Computed values

At the r2SCAN meta-GGA level, an extra F atom in amorphous Ta4N (in one cell, at the highest saddle of the easiest endless path, with nearby atoms Ta 1.99, Ta 2.02, Ta 2.07 Å away, without zero-point energy) (remark: not checked against measurements; a most stable site has a host atom moved to another place, and a lower one may have been missed; for H in metallic glasses such barriers are mostly above the measured ones; a learned potential made the glass) shows an activation barrier for diffusion of 2.15 eV.